Calculated properties

CsTlRuO4 (I-4) / r²SCAN+rVV10 shifted to the HSE06 gap / ordinary index no at 589 nm (E ⊥ c) 2.10 / c-axis refractive index at 589 nm 2.09
orthorhombic SrHfS₃ (Pmc2₁, no. 26) / r²SCAN shifted to the HSE06 gap / refractive index for 589 nm light polarised parallel to the a-axis 3.07 / RI at 589 nm (along b) 3.17 / c-axis refractive index at 589 nm 3.17
rhombohedral Cs₂K₂BeAs₂ (R3̄m, no. 166) / r²SCAN+rVV10 shifted to the HSE06 gap / ordinary index no at 589 nm (E ⊥ c) 2.42 / c-axis refractive index at 589 nm 2.78
orthorhombic Na₂GaVF₈ (Cmmm, no. 65) / r²SCAN+U shifted to the HSE06 gap / refractive index for 589 nm light polarised parallel to the a-axis 1.47 / RI at 589 nm (along b) 1.40 / c-axis refractive index at 589 nm 1.45
monoclinic Li₃ErY₂Te₆ (C2/m, no. 12) / r²SCAN+rVV10 shifted to the HSE06 gap / n(589 nm, E ⊥ ab) 2.94 / RI at 589 nm (along b) 3.18 / refractive index for 589 nm light polarised parallel to the a-axis 3.18
C26H24CoN2O12 (P-1) / r²SCAN+rVV10 shifted to the HSE06 gap / principal refractive index at 589 nm (31° from a) 1.53 / refractive index for 589 nm light polarised at an angle of 44° to the b-axis 1.77 / n (λ = 589 nm, E at 39° to c) 1.91
C9H8BrN3O (P-1) / r²SCAN+rVV10 shifted to the HSE06 gap / principal refractive index at 589 nm (28° from a) 1.56 / refractive index for 589 nm light polarised at an angle of 14° to the b-axis 1.82 / n (λ = 589 nm, E at 21° to c) 2.23
orthorhombic AgCO₂N₃ (Pbcm, no. 57) / r²SCAN shifted to the HSE06 gap / refractive index for 589 nm light polarised parallel to the a-axis 1.87 / RI at 589 nm (along b) 2.18 / c-axis refractive index at 589 nm 1.61
triclinic C₂₂H₁₈N₄O₄ (P1̄, no. 2) / r²SCAN+rVV10 shifted to the HSE06 gap / principal refractive index at 589 nm (23° from a) 1.63 / refractive index for 589 nm light polarised at an angle of 20° to the b-axis 2.19 / n (λ = 589 nm, E at 28° to c) 2.25
Cu2TeSe3 (Cc) / r²SCAN shifted to the HSE06 gap / principal refractive index at 589 nm (9° from a) 3.89 / RI at 589 nm (along b) 4.47 / refractive index at 589 nm approximately along c* 4.26
monoclinic BaBe₂(BO₃)₂ (C2/c, no. 15) / r²SCAN shifted to the HSE06 gap / refractive index for 589 nm light polarised parallel to the a-axis 1.65 / RI at 589 nm (along b) 1.69 / n(589 nm, E ⊥ ab) 1.70
monoclinic Tl₃ScNp₂Te₆ (C2/m, no. 12) / r²SCAN+rVV10 shifted to the HSE06 gap / RI at 589 nm (along b) 3.19 / principal refractive index at 589 nm (28° from a) 3.56 / n (λ = 589 nm, E at 11° to c) 3.66